DFT results

[DFT (r2SCAN)] rhodium aluminide (RhAl) (Pm-3m, No. 221), unsupported nanowire of diameter 0.82 nm with its axis along [100], made, 12 atoms per repeat, as Al6Rh6: average bond length change upon relaxation from the ideal cut = -1.9 %, maximum internuclear distance across the wire = 7.2 Å
[r2SCAN+rVV10] Ca-doped SrTiO3 perovskite (4 Ca replacing Sr per 8 f.u.), one quasi-random cell, (001) film at 0% biaxial strain, space group Pm (remark: not checked against measurements; the perovskite cell's tilts and polarity may come from its cation order; for one orientation of the dopants): strain energy relative to the unstrained cell = 3.7 meV per formula unit
[RPBE on r2SCAN geometries] single interstitial Re atom in a-TiN, relaxed from the largest voids, mean over sites (remark: the same calculation in r2SCAN missed its lab check; a learned potential made the glass; the glass settled further at some sites; some hops don't start from their lowest state; single hops understate the barrier to diffusion): lowest hopping barrier (single jump) = 2.22 eV, solution energy at the easiest hop's saddle against bulk Re = 3.80 eV
[B3LYP-D4/C-PCM] SiO2 cluster model Si(OH)3-OSi(OH)3 in the intermediate state of its Si–O bond-breaking reaction with HF2⁻ in water, 6 further explicit waters, etchant at 1 mol/L, associative path; at this point: adduct: internuclear distance of the scissile Si–O bond to the leaving group = 1.717 Å, new Si–F bond length = 1.753 Å, angle subtended at the central atom by the added group and the leaving group = 179 degrees
[DD-r2SCAN] 4H-SiC (P63mc), vacancy of Si, on the quasi-cubic site of Si, net spin 2 μB at charge -2 and 1 μB at charge -3: mass-weighted structural difference ΔQ = (Σ m_i ΔR_i²)^½ between charge states -2 and -3 = 0.73 amu^½ Å, maximum ionic displacement between the -2 and -3 charge states = 0.07 Å
[optB88-vdW on rev-vdW-DF2 geometries] bare (001)-oriented monoclinic HfO2 surface, ordered monolayer of the carboxylic acid C9H18O2 (R-COOH → RCOO* + H*, R = octyl, H* on a surface anion) (remark: not checked against measurements; a small difference, which magnifies errors; at one density or more, includes a rearrangement of the surface): differential reaction energy per molecule from 2.53 to 3.79 molecules/nm² (negative = favorable) = -2.9 eV
[PBEsol ΔSCF on r2SCAN+rVV10 geometries] bare (110)-oriented molybdenum surface, Ta atom (bonded to 5 N, and to 4 Mo of the surface) of intact adsorbed Ta(NMe2)5, coverage 0.89 per nm² (remark: its lab check passed, but had no case like this; partly dissociated, with a bond stretched by over 18%; its calibration, in a metal, may not carry over; at best metastable, as a reacted form is lower; less sure for a transition metal in a compound): tantalum 4f7/2 electron binding energy below the Fermi level after calibration against a single experimental peak = 23.55 eV
[r2SCAN+rVV10] romarchite (tin(II) oxide), Cr interstitial (Cr_i): nearest-neighbor Cr-O distance (charge state +1) = 1.94 Å
[RPBE//rev-vdW-DF2] SiH4* → SiH3* + H* on the Si-terminated tetragonal WSi2(112) surface (remark: not checked against measurements): energy of reaction with all species adsorbed separately = -1.18 eV
[DFT (r2SCAN)] amorphous In-Ga-Zn oxide (In:Ga:Zn = 1:1:2), Ga atom (bonded to 4 O; 3.36 Å from the defect) at interstitial H (charge -1; as a hydroxyl; nearest metals Ga at 2.4 Å, In at 2.6 Å, Zn at 2.9 Å, Ga at 3.1 Å and Ga at 3.3 Å) (remark: such values missed their lab check; a learned potential made the glass; metals trap two of the electrons, and in HSE06 such forms are almost never as stable as charge +1; includes a lasting rearrangement of the glass; the sign means little, as η is near 1): NQCC C_Q for Ga-71 = -7.7 MHz, asymmetry parameter of the nuclear quadrupole interaction = 0.90
[harmonic transition-state theory on rev-vdW-DF2] reaction C2H2* → 2 CH* on Mo/N-terminated β-Mo2N(001) (remark: this method missed its lab check on barriers): log10(k_f/s⁻¹) at 200 °C = -3.5, log10(k_f/s⁻¹) at 300 °C = -0.6, log10(k_f/s⁻¹) at 400 °C = 1.5, lg(k_rev/s⁻¹) at 300 °C, site-normalised, unit coverages = -10.5, log₁₀ of the surface reaction probability per collision from the gas phase at 300 °C = 0.0
[ωB97X-D3(BJ)] intermediate of the gas-phase oxidative addition Rh(EtCp) + H2 → RhH2(EtCp), triplet, with both the old and the new bonds: molar entropy at 298 K and 1 bar referenced to the isolated reactants = -102.9 J/(mol K), Hirshfeld charge of the first reactant fragment = 0.01 e, net spin population (α − β) on the first reactant moiety = 1.93